Simulation summary

According to vdW-DF-cx, K2NaH2F [Cmcm] has an E_mix (ref. K3H2F and Na3H2F, both I4/mmm) of 23.69 meV/atom.

According to HSE06, KNa5H4F2 [Cmmm] (remark: doubtful: it includes the strain energy of another functional's geometry) has an E_mix (ref. K3H2F and Na3H2F, both I4/mmm) of 32.45 meV/atom.